Computed values

According to r²SCAN+rVV10, the reaction Zr* + 4 F* + 3 C2H6(g) → ZrF(C2H5)3(g) + 3 HF(g) at the added Zr atom (originally bonded to 6 F) on β-ZrF4(100) bearing one additional ZrF4 unit (surface area of 1.54 nm² per cell) (remark: this method missed its lab check on which materials etch) has an overall reaction energy per atom removed of 9.63 eV. At the r²SCAN+rVV10 level, Ag4 cluster adsorbed on clean GaAs(110) (energetically preferred 3D or upright adsorption geometry) shows a shortest Ag-Ag distance within the cluster of 2.61 Å, a shortest distance to a surface As atom of 2.50 Å, a net Bader charge on the cluster of 0.07 e, a net Hirshfeld spin moment on the cluster of 0.0 μB and an adhesion energy against the free cluster frozen in this shape (positive if bound) of 3.73 eV. At the RPBE + dilute-defect thermodynamics level, Os2Al3 (space group I4/mmm) (0.2 at.% excess Os) (remark: the same calculation in r2SCAN missed its lab check on diffusion in compounds; uses lower magnetic states in which it wasn't relaxed) shows an effective activation energy at 300 °C of diffusion by the Al vacancy, formation plus migration (along c) of 3.61 eV. According to a collision-limit estimate on CCSD(T)//PBE0-D3(BJ), the gas-phase reaction NbCl5(NH3) → NbCl5 + NH3 (remark: not checked against measurements) has a log10 of an upper bound on the high-pressure rate constant in s⁻¹ (200 °C) of 4.2, a log10 of an upper bound on the high-pressure rate constant in s⁻¹ (300 °C) of 6.2 and a log10 of an upper bound on the high-pressure rate constant in s⁻¹ (400 °C) of 7.7. According to PBEsol, randomly placed Al atoms on Mo sites in Mo (space group Im-3m) (12.0 per 100 lattice sites) has a shortest distance from Al to the nearest Al of 2.70 Å, a shortest distance from Al to the nearest Mo of 2.67 Å and a shortest distance from Mo to the nearest Mo of 2.59 Å. According to rev-vdW-DF2, cleavage of bromine from surface-bound SiBr3Cl, with SiBr2Cl and Br both staying adsorbed, on tetragonal MoSi2(112) terminated by silicon (remark: not checked against measurements) has a reaction energy (each species adsorbed separately) of -1.57 eV. According to r2SCAN, a Zn atom (bonded to 5 O; 2.82 Å from the defect) at interstitial H (charge +1; as a hydroxyl; nearest metals Zn at 2.4 Å, Ga at 2.5 Å, In at 2.7 Å, Zn at 2.8 Å and Ga at 3.1 Å) in amorphous mixed oxide of indium, gallium and zinc in the atomic proportions 2:1:1 (remark: not checked against measurements; a learned potential made the glass; without the cell's charged background, about 0.2 eV higher per unit of positive charge; with the core hole its sign may differ) has an initial-state Zn 1s binding-energy shift (relative to its element's mean in the defect-free film) of -0.12 eV and an initial-state Zn 1s binding-energy shift (relative to the same atom without the defect) of 0.16 eV. According to HSE06 on r²SCAN+rVV10 geometries, the 180° domain wall on (11-20) in wurtzite BN (the armchair inversion boundary, at -2% biaxial strain across the polar axis) (remark: not checked against measurements; small changes of the gap are unreliable) has a computed band gap (of a single domain, on the supercell's k-mesh) of 6.32 eV, a computed band gap (with the walls, on the supercell's k-mesh) of 6.31 eV, a valence band edge relative to a single domain's of -0.03 eV and a conduction band edge relative to a single domain's of -0.04 eV. According to ωB97M-V/SMD//B3LYP-D4 with no outer waters, the formation of trigonal bipyramidal [InCl3(H2O)2] (singlet) from distorted octahedral [InCl3(H2O)3] (singlet) in water (stoichiometry completed with H₂O(l)) (remark: not checked against measurements) has a standard Gibbs energy change at 25 °C of 3.7 kJ/mol. At the r²SCAN-D4/SMD//B3LYP-D4 level, the aqueous cleavage of the Ge-Ge bond of GeH(GeH3)2-GeH3 (a cluster model of germanium) by OH⁻ (3 further explicit waters, etchant at 1 mol/L, direct path with no adduct) (remark: this method missed its lab check; the change with temperature is unreliable; ωB97M-V's barriers for Ge and SiGe are far above those from measured etch rates) shows a log10 of the Eyring rate per bond in s⁻¹ (80 °C, 1 mol/L of etchant) of -3.4. According to rev-vdW-DF2, the reaction CHCHCHC* → CHCHCC* + H* on Al/Ir-terminated IrAl(110) (remark: this method missed its lab check) has an activation barrier from the adsorbed reactant of 1.24 eV. According to r2SCAN, Mg on Al's site in wurtzite AlN (space group P63mc) (charge -1, atom: N with 3 Al at 1.84 to 1.85 Å and 1 Mg at 2.02 Å, 2.0 Å from the defect) has a Bader charge of N (ground state) of -2.37 e and a change in the Bader charge of N (from the perfect crystal) of 0.03 e.